When an In atom (bonded to 5 O at 2.09 to 2.19 Å) in amorphous InGaZnO4 (cooled at 270 K/ps) (defect-free, quenched sample 7) is calculated with HSE06 on r2SCAN geometries (remark: such values missed their lab check, which had only other elements; a learned potential made the glass), the nuclear quadrupole interaction constant C_Q(¹¹⁵In) is 231 MHz.